Computed values

We ran HISS on oxygen vacancy in low-density amorphous InGaZnO4 (5.24 g/cm³) (mean across sites) (remark: a learned potential made the glass; leaves out levels buried in the valence band, so may be too shallow) and found that its filled Kohn-Sham defect level relative to the conduction band minimum, charge 0 is -2.25 eV. We ran HSE06 on an O vacancy capturing one H in amorphous Ga-Zn-O (Ga:Zn = 1:2) (7-site average, local environment 1 Ga + 3 Zn) (remark: a learned potential made the glass; not checked against measurements; leaves out levels buried in the valence band; some of its traps are shallow in r2SCAN, and may ionise in a larger cell) and found that its filled Kohn-Sham defect level relative to the conduction band minimum, charge -1 is -1.30 eV. When oxygen vacancy (V_O) in amorphous indium zinc oxide with In:Zn = 1:1 (mean across sites) is calculated with HSE06 (remark: a learned potential made the glass; probably too shallow; leaves out levels buried in the valence band, so may be too shallow; some of its traps are shallow in r2SCAN, and may ionise in a larger cell), the filled Kohn-Sham defect level relative to the conduction band minimum, charge 0 is -0.92 eV. We ran HISS on one H trapped in an O vacancy in amorphous Ga2O3 (mean across sites) (remark: a learned potential made the glass; not checked against measurements; leaves out levels buried in the valence band, so may be too shallow) and found that its filled Kohn-Sham defect level relative to the conduction band minimum, charge -1 is -2.68 eV. We ran r2SCAN on an O vacancy holding one H in amorphous In-Ga oxide (In:Ga = 3:1) (mean over sites) (remark: a learned potential made the glass; not checked against measurements; leaves out levels buried in the valence band, so may be too shallow; some of its traps are shallow in r2SCAN, and may ionise in a larger cell) and found that its filled Kohn-Sham defect level relative to the conduction band minimum, charge -1 is -0.05 eV. When oxygen vacancy (V_O) in amorphous indium gallium oxide with In:Ga = 2:1 (site-averaged (3 sites), O site coordinated by 3 In + 1 Ga) is calculated with HSE06 (remark: a learned potential made the glass; probably too shallow; leaves out levels buried in the valence band; some of its traps are shallow in r2SCAN, and may ionise in a larger cell), the filled Kohn-Sham defect level relative to the conduction band minimum, charge 0 is -0.55 eV. We ran HSE06 on V_O containing one H in amorphous In_5Ga_1Zn_6O_x (mean across sites) (remark: a learned potential made the glass; not checked against measurements; leaves out levels buried in the valence band, so may be too shallow; some of its traps are shallow in r2SCAN, and may ionise in a larger cell) and found that its filled Kohn-Sham defect level relative to the conduction band minimum, charge -1 is -0.55 eV. We ran HSE06 on an O vacancy capturing one H in amorphous In-Zn-O (In:Zn = 5:1) (6 sites averaged, 3 In around the site) (remark: a learned potential made the glass; not checked against measurements; leaves out levels buried in the valence band; some of its traps are shallow in r2SCAN, and may ionise in a larger cell) and found that its filled Kohn-Sham defect level relative to the conduction band minimum, charge -1 is -0.55 eV. When V_O containing one H in amorphous In_1Ga_2Zn_1O_x (mean across sites) is calculated with HISS (remark: a learned potential made the glass; not checked against measurements; leaves out levels buried in the valence band, so may be too shallow; some of its traps are shallow in r2SCAN, and may ionise in a larger cell), the filled Kohn-Sham defect level relative to the conduction band minimum, charge -1 is -1.69 eV. We ran HISS on interstitial H in a non-crystalline In-Ga-Zn mixed oxide (In:Ga:Zn = 3:2:1 by moles of metal) (mean across sites) (remark: a learned potential made the glass; not checked against measurements; leaves out levels buried in the valence band, so may be too shallow; some of its traps are shallow in r2SCAN, and may ionise in a larger cell) and found that its filled Kohn-Sham defect level relative to the conduction band minimum (charge -1, as a hydroxyl beside two trapped electrons) is -1.14 eV. When interstitial H in a non-crystalline In-Ga-Zn mixed oxide (In:Ga:Zn = 2:3:1 by moles of metal) (mean across sites) is calculated with r2SCAN (remark: a learned potential made the glass; not checked against measurements; leaves out levels buried in the valence band, so may be too shallow; some of its traps are shallow in r2SCAN, and may ionise in a larger cell), the filled Kohn-Sham defect level relative to the conduction band minimum (charge -1, as a hydroxyl beside two trapped electrons) is -0.43 eV. We ran r2SCAN on an O vacancy capturing one H in amorphous In-Zn-O (In:Zn = 2:1) (mean across sites) (remark: a learned potential made the glass; not checked against measurements; leaves out levels buried in the valence band, so may be too shallow; some of its traps are shallow in r2SCAN, and may ionise in a larger cell) and found that its filled Kohn-Sham defect level relative to the conduction band minimum, charge -1 is 0.01 eV. We ran DD-PBE0 on interstitial H in a non-crystalline In-Ga-Zn mixed oxide (In:Ga:Zn = 5:1:3 by moles of metal) (mean across sites) (remark: a learned potential made the glass; not checked against measurements; leaves out levels buried in the valence band, so may be too shallow; some of its traps are shallow in r2SCAN, and may ionise in a larger cell) and found that its filled Kohn-Sham defect level relative to the conduction band minimum (charge -1, as a hydroxyl beside two trapped electrons) is -1.19 eV. When interstitial H in a non-crystalline In-Ga-Zn mixed oxide (In:Ga:Zn = 1:4:1 by moles of metal) (mean across sites) is calculated with HSE06 (relaxed in HSE06) (remark: a learned potential made the glass; not checked against measurements; leaves out levels buried in the valence band, so may be too shallow; some of its traps are shallow in r2SCAN, and may ionise in a larger cell), the filled Kohn-Sham defect level relative to the conduction band minimum (charge -1, as a hydroxyl beside two trapped electrons) is -1.41 eV. When oxygen vacancy (V_O) in amorphous indium gallium oxide with In:Ga = 1:5 (mean across sites) is calculated with DD-PBE0 (remark: a learned potential made the glass; may be too deep; leaves out levels buried in the valence band, so may be too shallow), the filled Kohn-Sham defect level relative to the conduction band minimum, charge 0 is -3.06 eV. When V_O containing one H in amorphous In_1Ga_3Zn_2O_x (mean across sites) is calculated with HSE06 (remark: a learned potential made the glass; not checked against measurements; leaves out levels buried in the valence band, so may be too shallow; some of its traps are shallow in r2SCAN, and may ionise in a larger cell), the filled Kohn-Sham defect level relative to the conduction band minimum, charge -1 is -1.22 eV.